DFT-r2SCAN gives Fe2Co2Ni2GaAl (space group No. 115) an ε_2^inter(0.5 eV) of 13, an ε_2^inter(0.75 eV) of 3.7, an ε_2^inter(1 eV) of 1.6, an ε_2^inter(1.25 eV) of 5.4, an ε_2^inter(1.5 eV) of 12 and an ε_2^inter(2 eV) of 17. DFT-r2SCAN predicts that Sc2HfAuN (space group No. 123) has an ε_2^inter(3 eV) of 8.9 and an ε_2^inter(5 eV) of 8.0.